PbCdSTe (R3m) by HISS → calculated energy band gap 1.42 eV
NbV₂Zn₃ (C2/m) by PET-OMAD-S (machine-learned potential) → K0 153 GPa
LiFeF4 (Cmmm) by LDA+U → net spin moment 0.00 Bohr magnetons per atom
MgInZr8Cu2 (I4/mmm) by MACE-MPA-0 (machine-learned potential) → lowest Γ-point phonon frequency excluding acoustic modes (imaginary reported as negative) 56.95 cm-1
CaAg₄P₂ (Cmmm), biaxial ε∥ = -0.8%, (001) plane by PET-MAD-S 1.6 (machine-learned potential) → strain energy per atom 0.866 meV atom⁻¹, average in-plane stress (tensile positive) -0.968 GPa
ZrTiPbO₂ (Cmcm) by SevenNet-l3i5 (machine-learned potential) (remark: doubtful: it relaxed to a cell whose proportions differ from the given one's by over 8%) → lowest Γ-point phonon frequency excluding acoustic modes (imaginary reported as negative) 51.76 cm-1
delta-WN (P-6m2), +1.8% shear strain between [1-100] and [11-20] by r2SCAN+rVV10 → DOS near EF (about ±0.2 eV) 0.493 states/eV per atom, Fermi velocity averaged over the Fermi surface 7.379 10⁵ m/s, strain energy per atom 2.630 meV atom⁻¹, σ_shear 4.579 GPa
Sc₂V₂O₇ (C2/m) by HISS → cell volume per atom 12.6 Å³ per atom
Al₂TaNbO₈ (Immm) by SevenNet-l3i5 (machine-learned potential) → cell volume per atom 10.6 Å³ per atom
CsPdH3 (P63/mmc) by DFT (LDA) → lowest Γ-point phonon frequency excluding acoustic modes (imaginary reported as negative) 33.59 cm-1
VCu₃ (P4/mmm) by DFT (r2SCAN) → DOS near EF (about ±0.4 eV) 0.668 states/eV per atom
NaRbBi₂S₄ (C2) by DFT (PBEsol) → enthalpy of formation -0.71 eV per atom
In3AlGa2P5Bi (Cm) by MS-PBEl (remark: doubtful: it includes the strain energy of another functional's geometry) → E_mix (ref. In₃Al₃P₅Bi and In₃Ga₃P₅Bi, both Cm) -14.33 meV atom⁻¹
4H-Ag, biaxial ε∥ = +2%, (0001) plane by DFT (LDA) → DOS near EF (about ±0.2 eV) 0.268 states/eV per atom, Fermi velocity averaged over the Fermi surface 13.51 10⁵ m/s, average in-plane stress (tensile positive) 3.910 GPa
NbVMo (P3m1) by DFT (r2SCAN) → bulk resistivity × MFP, basal plane 5.670 10⁻¹⁶ Ω m², ρλ figure of merit for c-axis transport 6.314 10⁻¹⁶ Ω m²
LaYV₂O₈ (I-4), biaxial ε∥ = -2%, (100) plane by DFT (r2SCAN) → cell parameter along the c axis 11.35 Å, density 5.115 g/cm³, nearest-neighbor distance averaged over all atoms 1.832 Å, distance from oxygen to the closest atom in its first coordination shell 1.713 Å, longest O bond length in the first coordination shell 1.723 Å, out-of-plane strain ε⊥ for the (100) orientation 2.145 %